Computed values

At the DFT-r2SCAN level, tetragonal BaScTe2F (space group No. 123) shows an electron effective mass of 0.27 electron masses.
According to BEEF-vdW, SrMg7O8 (space group P3m1) has an electron effective mass of 0.35 electron masses.